Computed values

With optB88-vdW on rev-vdW-DF2 geometries, we obtain for an ordered monolayer of the thiol C18H38S (R-SH → RS* + ½ H2, R = octadecyl) on clean Ta(110) single-crystal surface (coverage 4.35 molecules nm⁻², 1 per surface cell) (remark: not checked against measurements; noisy by about 0.05 eV) a bare-surface work function Φ_0 of 4.99 eV.
Calculations on an ordered monolayer of the carboxylic acid C11H5F17O2 (R-COOH → RCOO* + ½ H2, R = 1H,1H,2H,2H-perfluorodecyl) on clean Ag(111) single-crystal surface (coverage 3.47 molecules nm⁻², 1 per surface cell) with optB88-vdW on rev-vdW-DF2 geometries (remark: not checked against measurements; noisy by about 0.05 eV) yield a bare-surface work function Φ_0 of 4.77 eV.
Calculations on an ordered monolayer of the sulfonic acid C18H38O3S (R-SO3H → RSO3* + ½ H2, R = octadecyl) on clean Pt(111) single-crystal surface (coverage 4.28 molecules nm⁻², 2 per surface cell) with optB88-vdW on rev-vdW-DF2 geometries (remark: not checked against measurements; noisy by about 0.05 eV) yield a bare-surface work function Φ_0 of 5.98 eV.
Calculations on an ordered monolayer of the carboxylic acid C5H10O2 (R-COOH → RCOO* + ½ H2, R = butyl) on bare Al(111) (4.84 molecules per nm², 1 per cell) with optB88-vdW on rev-vdW-DF2 geometries (remark: not checked against measurements; noisy by about 0.05 eV) yield a bare-surface work function Φ_0 of 4.26 eV.
With rev-vdW-DF2, we obtain for an ordered monolayer of the phosphonic acid C11H25O3P (R-PO(OH)2 → RPO3H* + ½ H2, R = undecyl) on clean Ir(111) single-crystal surface (coverage 3.93 molecules nm⁻², 1 per surface cell) (remark: not checked against measurements) a bare-surface work function Φ_0 of 5.78 eV.
Calculations on an ordered monolayer of the thiol C6H5F9S (R-SH → RS* + ½ H2, R = 1H,1H,2H,2H-perfluorohexyl) on bare Cu(100) (3.16 molecules per nm², 1 per cell) with BEEF-vdW on rev-vdW-DF2 geometries (remark: not checked against measurements) yield a bare-surface work function Φ_0 of 4.73 eV.
Calculations on an ordered monolayer of the carboxylic acid C11H5F17O2 (R-COOH → RCOO* + ½ H2, R = 1H,1H,2H,2H-perfluorodecyl) on clean Co(0001) single-crystal surface (coverage 3.17 molecules nm⁻², 1 per surface cell) with optB88-vdW on rev-vdW-DF2 geometries (remark: not checked against measurements; noisy by about 0.05 eV) yield a bare-surface work function Φ_0 of 5.24 eV.
With optB88-vdW on rev-vdW-DF2 geometries, we obtain for an ordered monolayer of the alcohol C8H18O (R-OH → RO* + ½ H2, R = octyl) on bare Rh(111) (5.36 molecules per nm², 1 per cell) (remark: not checked against measurements; noisy by about 0.05 eV) a bare-surface work function Φ_0 of 5.46 eV.
With r²SCAN+rVV10 on rev-vdW-DF2 geometries, we obtain for an ordered monolayer of the thiol C6H5F9S (R-SH → RS* + ½ H2, R = 1H,1H,2H,2H-perfluorohexyl) on clean Au(111) single-crystal surface (coverage 3.43 molecules nm⁻², 1 per surface cell) (remark: not checked against measurements; without the herringbone reconstruction) a bare-surface work function Φ_0 of 5.28 eV.
With BEEF-vdW on rev-vdW-DF2 geometries, we obtain for an ordered monolayer of the carboxylic acid C19H38O2 (R-COOH → RCOO* + ½ H2, R = octadecyl) on bare WC(0001), ending in W (coverage 5.47 molecules nm⁻², 2 per surface cell) (remark: not checked against measurements) a bare-surface work function Φ_0 of 5.09 eV.